First-principles data

Calculations on Sn₂Ag₅Cu [Pm, monoclinic] (uniaxial [001] strain of -0.5%) with r2SCAN yield a lattice constant a of 5.113 Å, a cell length b of 4.752 Å, a unit-cell edge length c of 5.947 Å, a calculated density of 9.656 g cm⁻³, an average nearest-neighbor distance ⟨dNN⟩ of 2.882 Å and a min. Ag–1NN distance of 2.837 Å.